First-principles data

Calculations on an isolated Sn impurity in HfO2 at Δμ(O) = −2 eV with HSE06 yield a first-electron trap depth of 0.812 eV, an optical trap energy of the first electron of 2.05 eV and a binding energy E_b of 0.000 eV.